Computed values

PBEsol run on Ta8Al (I4/mmm, no. 139), -1% biaxial strain in the (001) plane finished: lowest zone-center optical phonon frequency (negative if imaginary) = 70.35 cm-1
PET-MAD-S 1.6 (machine-learned potential) run on M'-YTaO4 (P2/c, no. 13) finished: lowest zone-center optical phonon frequency (negative if imaginary) = 119.9 cm-1
r²SCAN run on Sn2PbSi (I-42d), +2% uniaxial strain along [110], other dimensions held finished: lowest zone-center optical phonon frequency (negative if imaginary) = 35.85 cm-1
SevenNet-0 (machine-learned potential) run on ordered In0.4Al0.6As0.6P0.4 (Imm2, no. 44) finished: lowest zone-center optical phonon frequency (negative if imaginary) = 54.45 cm-1
PBEsol run on SrMoF6 (I4/m), +1% uniaxial strain along [110] finished: lowest zone-center optical phonon frequency (negative if imaginary) = 24.26 cm-1
PBEsol run on Sc2IrCu (Fm-3m), +2.4% biaxial strain in the (110) plane, other dimensions held finished: lowest zone-center optical phonon frequency (negative if imaginary) = 82.88 cm-1
GFN1-xTB (tight binding) run on ordered AlP0.25As0.5Sb0.25 (P-4m2, no. 115), on the lattice of Ga4PAs2Sb finished: lowest zone-center optical phonon frequency (negative if imaginary) = 39.20 cm-1
r²SCAN run on Cd6SeS3Te2 (C2, no. 5), +1.2% shear strain between [100] and [010] finished: lowest zone-center optical phonon frequency (negative if imaginary) = 36.71 cm-1
PBEsol run on In2Ga4P3Sb3 (P3m1, no. 156) finished: lowest zone-center optical phonon frequency (negative if imaginary) = 26.51 cm-1, direction-averaged lattice contribution to the thermal conductivity at 300 K = 6.165 W/(m·K), lattice thermal conductivity κ⊥ (normal to c) at 300 K = 7.507 W/(m·K), isotropic average of the lattice thermal conductivity tensor at 300 K in the absence of isotopic disorder = 6.225 W/(m·K)
MACE-MPA-0 (machine-learned potential) run on ordered Sr0.5Ca0.5RuSi0.25Ge0.75 (I4mm, no. 107), +0.8% biaxial strain in the (001) plane finished: lowest zone-center optical phonon frequency (negative if imaginary) = 88.32 cm-1
PET-OMat-S (machine-learned potential) run on LaAuZnAs2 (P3m1, no. 156) finished: lowest zone-center optical phonon frequency (negative if imaginary) = 48.30 cm-1
r²SCAN run on CaCoAlSi2 (I-4m2) finished: lowest zone-center optical phonon frequency (negative if imaginary) = 147.8 cm-1
PBEsol run on Sc2NiAg (P4/mmm, no. 123) finished: lowest zone-center optical phonon frequency (negative if imaginary) = 105.8 cm-1, basal-plane ρe-ph at 300 K = 19.53 μΩ cm, c-axis electron-phonon resistivity at 300 K = 21.31 μΩ cm, electron-phonon coupling parameter = 0.450, electron MFP at 300 K = 4.717 nm
PET-MAD-S 1.6+D3(BJ) (machine-learned potential) run on ordered Al0.25Ga0.75P (P3m1, no. 156) finished: lowest zone-center optical phonon frequency (negative if imaginary) = 66.71 cm-1
PBEsol run on YWN3 (Pm, no. 6) finished: lowest zone-center optical phonon frequency (negative if imaginary) = 143.6 cm-1
PBEsol run on rhombohedral BaTiO3 (R3m, no. 160), +3% biaxial strain in the (10-10) plane finished: lowest zone-center optical phonon frequency (negative if imaginary) = 141.7 cm-1